Calculated properties

DFT-r2SCAN run on RbSbClF3 (P-1) finished: E(VB) − E(VB−1) = 0.16 eV
r2SCAN+rVV10 run on Sr2TeCl2 (P-3m1) finished: E(VB) − E(VB−1) = 0.00 eV
r2SCAN+rVV10 run on C₁₂H₁₂N₂O₆ (P1̄) finished: E(VB) − E(VB−1) = 0.01 eV
r2SCAN+rVV10 run on Rb₃HPo (Pm3̄m) finished: E(VB) − E(VB−1) = 0.00 eV